Crystal; Space group; Case; Method; E_form [eV]
Mg3La4Ag; P4/mmm; neutral Ag vacancy (V_Ag), 32-site supercell, all Δμ = 0 relative to the elemental phases; PBEsol; 1.3